Task: estimate the DFT-HSE06 result for the point defect Ru(W) in WAl5 [#182] (1 in 6).
Answer: mean density of states in a window of roughly ±0.4 eV centred on E_F 0.174 states/eV per atom

Task: estimate the DFT-HSE06 result for HfPtGe (10-10) [#189] (17.4 Å film) (remark: doubtful: it includes the strain energy of another functional's geometry).
Answer: surface energy σ 2.3 J/m2

Task: estimate the DFT-r2SCAN result for the point defect La(Sc) in Sc2AsS [#166] (1 in 14).
Answer: mean density of states in a window of roughly ±0.4 eV centred on E_F 0.393 states/eV per atom

Q: What does DFT-r2SCAN give for the point defect S(O) (5-fold site) in orthorhombic SrSnO3 [#62] (1 in 24)?
A: The ΔE_sub is 3.9 eV.

Task: estimate the DFT-HSE06 result for the point defect Pt(Rh)^{×} (4-fold site) in La2Rh3PtP4 [#21] (30-atom cell).
Answer: mean density of states in a window of roughly ±0.4 eV centred on E_F 0.319 states/eV per atom

Q: What does DFT-PBEsol give for the (110) surface of MgSc2Pd3 [P4/mmm] (9.3 Å film)?
A: The surface energy σ is 1.3 J/m2.

Task: estimate the DFT-PBEsol result for SrLa4Ag5 (110) [#123] (5.3 Å film) (remark: doubtful: the cells may differ in a second way, such as a distortion that only some of them made, so their differences needn't come from the stated change).
Answer: work function Φ 2.8 eV

Task: estimate the DFT-PBEsol result for a neutral Co-on-Cr antisite in CoCrFeO4 [Imma] (28-atom cell, from the pure elements) (remark: not the ground state; doubtful).
Answer: E_f 1.9 eV